Simulation summary

HSE06 gives Ca replacing In in InAs (indium arsenide) (charge state -1) a d_Ca–As (4 nearest As) of 2.79 Å and a Ca–As bond-stretching force constant (4 nearest As neighbours) of 4.7 eV/Å².